DFT results

Within DFT-PBEsol, VTa2NbS8 in Pmmm is found to have a d_max from S to its first coordination shell of 2.511 angstrom.